Computed values

CdMnSn₂O₆ (space group R3) / r2SCAN, with HSE06's ε∞ / highest vibration at Γ, with the longitudinal shift 639 cm⁻¹ / static birefringence 0.388
Zr₂Zn (space group I4/mmm), (101) face / r²SCAN / surface energy 1.84 J/m²